First-principles data

| compound | space group | system | functional | remark | result |
|---|---|---|---|---|---|
| ZrInSn | Cmcm | (001) surface, 8.3 Å film | PBEsol | - | work function 4.13 eV |
| tetragonal Ge3C2 | No. 119 | In_Ge center (site 1 of 4), 8.33% In | LDA | - | density of states within about 0.4 eV of the Fermi level 0.089 states/eV per atom |
| Ca2ZnGa7 | P-4m2 | neutral Ca vacancy, 30-atom cell, from the pure elements | r2SCAN | - | defect formation energy 2.66 eV |
| rhombohedral Ca4Pt2Pd | No. 166 | (10-11) surface, 8.3 Å film | HSE06 | doubtful: it includes the strain energy of another functional's geometry | surface energy 0.82 J/m² |
| KMnO4 | Pnma | (001) surface, 11.1 Å film | vdW-DF3-opt1 | - | electron affinity 5.58 eV |
| trigonal ordered K1.5Na0.5O | No. 164 | - | r2SCAN | doubtful: it relaxed to a cell whose proportions differ from the given one's by over 8% | volume 24.5 Å³ per atom |
| CsCl-type RhIn | Pm-3m | Pb substituting for Rh, 1 in 16 | r2SCAN | - | lattice constant a 3.240 Å; mean distance from the doped site to its 8 nearest neighbours 2.946 Å; change in volume per atom 3.365 % |
| hexagonal FrMnBr3 | No. 194 | (10-10) surface, 13.2 Å film | r2SCAN+rVV10 | not the ground state | largest spin moment on one atom 4.602 μB |
| L10 VPt | - | (110) surface, 17.0 Å film | WC | doubtful: it includes the strain energy of another functional's geometry | surface energy 2.98 J/m² |
| tetragonal SrZr2Pt2 | No. 139 | neutral O_i center, 25-atom cell, from the pure elements | MACE-MPA-0 (machine-learned potential) | - | defect formation energy -3.65 eV |
| orthorhombic Sc5SbSe4 | No. 71 | (010) surface, 9.7 Å film | HSE06 | - | computed band gap 0.00 eV |
| t-hafnium oxide | - | Fe_Hf center, 1 in 16 | HSE06 | - | lattice constant a 3.578 Å; lattice constant c 5.236 Å; mean distance from the doped site to its 4 nearest neighbours 1.796 Å; change in volume per atom 1.073 % |